Crystal & Symmetry & Functional & Total (electronic + ionic) dielectric constant passed to AMSET & Effective polar optical phonon energy [meV] \\
\hline
ordered CuGa$_{0.5}$Al$_{0.5}$Te$_2$ & I-4 & phonons at Γ and the response to a field (r²SCAN+rVV10) & 11.6 & 29 \\